Simulation summary

## a-InGaZnO4 (cooling rate 270 K/ps), O atom (bonded to 2 Ga and 2 Zn at 1.90 to 2.10 Å), defect-free, quenched sample 8
r²SCAN with semicore states results
remark: such values missed their lab check; a learned potential made the glass
¹⁷O quadrupole coupling constant (C_Q): -2.11 MHz

## low quartz (SiO2), silicon–oxygen divacancy (VSi–VO), net spin 0 μB at charge 0 and 1 μB at charge -1, in a metastable form at charge -1
HISS results
remark: a lower electronic state was found; such values missed their lab check
structural relaxation energy of the q = 0 state from the atomic positions of the q = -1 state: 4.26 eV
structural relaxation energy of the q = -1 state from the atomic positions of the q = 0 state: 4.76 eV